Within PET-OMat-S (machine-learned potential), Ga substituting for Cd in CdBi2 (space group I4122) (1 in 8) is found to have an energy of substitution of 0.06 eV. The Sn_Ga defect (site 2 of 2) in Sc3In3Ga2N8 (space group P2/m) (1 in 4) was studied in LDA (remark: doubtful: it includes the strain energy of another functional's geometry), where its energy of substitution equals 1.33 eV.